First-principles data

With r2SCAN+rVV10 shifted to the HSE06 gap, we obtain for C11H15NO3 in P-1, No. 2 a direct absorption onset at α = 1 μm⁻¹ of 4.35 eV, a theoretical absorption threshold measured from the band-gap energy of 0.06 eV, a direct absorption onset at α = 10 μm⁻¹ of 4.37 eV, an absorption coefficient at 589 nm from direct transitions of 0.00 per μm and a photovoltaic efficiency limit of a 0.5 μm film from direct optical transitions of 0.0 %.
With r2SCAN shifted to the HSE06 gap, we obtain for F6ITl in R-3m, No. 166 a direct absorption onset at α = 1 μm⁻¹ of 4.82 eV, a theoretical absorption threshold measured from the band-gap energy of 0.39 eV, a direct absorption onset at α = 10 μm⁻¹ of 4.83 eV, an absorption coefficient at 589 nm from direct transitions of 0.00 per μm and a photovoltaic efficiency limit of a 0.5 μm film from direct optical transitions of 0.0 %.
With r2SCAN+U shifted to the HSE06 gap, we obtain for TlUF5 in P21/c a direct absorption onset at α = 1 μm⁻¹ of 3.88 eV, a theoretical absorption threshold measured from the band-gap energy of 0.48 eV, a direct absorption onset at α = 10 μm⁻¹ of 6.91 eV, an absorption coefficient at 589 nm from direct transitions of 0.00 per μm and a photovoltaic efficiency limit of a 0.5 μm film from direct optical transitions of 0.6 %.
With r2SCAN shifted to the HSE06 gap, we obtain for K3BiZn2O6 in C2/m a direct absorption onset at α = 1 μm⁻¹ of 3.51 eV, a theoretical absorption threshold measured from the band-gap energy of 0.61 eV, a direct absorption onset at α = 10 μm⁻¹ of 3.99 eV, an absorption coefficient at 589 nm from direct transitions of 0.00 per μm and a photovoltaic efficiency limit of a 0.5 μm film from direct optical transitions of 1.5 %.
With r2SCAN+rVV10 shifted to the HSE06 gap, we obtain for CoCs2S2 in Ibam, No. 72 a direct absorption onset at α = 1 μm⁻¹ of 3.50 eV, a theoretical absorption threshold measured from the band-gap energy of 0.06 eV, a direct absorption onset at α = 10 μm⁻¹ of 3.55 eV, an absorption coefficient at 589 nm from direct transitions of 0.00 per μm and a photovoltaic efficiency limit of a 0.5 μm film from direct optical transitions of 1.2 %.
With r2SCAN+rVV10 shifted to the HSE06 gap, we obtain for AgBr3CsH in C2/m, No. 12 a direct absorption onset at α = 1 μm⁻¹ of 3.75 eV, a theoretical absorption threshold measured from the band-gap energy of 0.16 eV, a direct absorption onset at α = 10 μm⁻¹ of 4.44 eV, an absorption coefficient at 589 nm from direct transitions of 0.00 per μm and a photovoltaic efficiency limit of a 0.5 μm film from direct optical transitions of 0.4 %.
Calculations on AlMnS7Y3 in P6_3, No. 173 with r2SCAN shifted to the HSE06 gap yield a direct absorption onset at α = 1 μm⁻¹ of 2.97 eV, a theoretical absorption threshold measured from the band-gap energy of 0.13 eV, a direct absorption onset at α = 10 μm⁻¹ of 3.66 eV, an absorption coefficient at 589 nm from direct transitions of 0.00 per μm and a photovoltaic efficiency limit of a 0.5 μm film from direct optical transitions of 4.7 %.
With r2SCAN+rVV10 shifted to the HSE06 gap, we obtain for lutetium(III) chloride in R-3, No. 148 a direct absorption onset at α = 1 μm⁻¹ of 6.59 eV, a theoretical absorption threshold measured from the band-gap energy of 0.30 eV, a direct absorption onset at α = 10 μm⁻¹ of 6.79 eV, an absorption coefficient at 589 nm from direct transitions of 0.00 per μm and a photovoltaic efficiency limit of a 0.5 μm film from direct optical transitions of 0.0 %.
With r2SCAN shifted to the HSE06 gap, we obtain for AuBa2O3 in Cmcm, No. 63 a direct absorption onset at α = 1 μm⁻¹ of 3.64 eV, a theoretical absorption threshold measured from the band-gap energy of 0.29 eV, a direct absorption onset at α = 10 μm⁻¹ of 3.86 eV, an absorption coefficient at 589 nm from direct transitions of 0.00 per μm and a photovoltaic efficiency limit of a 0.5 μm film from direct optical transitions of 0.8 %.
Calculations on H4KNaZn in P2_1/m, No. 11 with r2SCAN shifted to the HSE06 gap yield a direct absorption onset at α = 1 μm⁻¹ of 5.48 eV, a theoretical absorption threshold measured from the band-gap energy of 0.26 eV, a direct absorption onset at α = 10 μm⁻¹ of 5.73 eV, an absorption coefficient at 589 nm from direct transitions of 0.00 per μm and a photovoltaic efficiency limit of a 0.5 μm film from direct optical transitions of 0.0 %.
With r2SCAN shifted to the HSE06 gap + SOC, we obtain for Rb2K3TlBr6 in C2/m a direct absorption onset at α = 1 μm⁻¹ of 4.44 eV, a theoretical absorption threshold measured from the band-gap energy of 0.01 eV, a direct absorption onset at α = 10 μm⁻¹ of 4.69 eV, an absorption coefficient at 589 nm from direct transitions of 0.00 per μm and a photovoltaic efficiency limit of a 0.5 μm film from direct optical transitions of 0.0 %.
With r2SCAN shifted to the HSE06 gap, we obtain for NH4CsCl2 in I41/amd a direct absorption onset at α = 1 μm⁻¹ of 5.96 eV, a theoretical absorption threshold measured from the band-gap energy of 0.13 eV, a direct absorption onset at α = 10 μm⁻¹ of 6.71 eV, an absorption coefficient at 589 nm from direct transitions of 0.00 per μm and a photovoltaic efficiency limit of a 0.5 μm film from direct optical transitions of 0.0 %.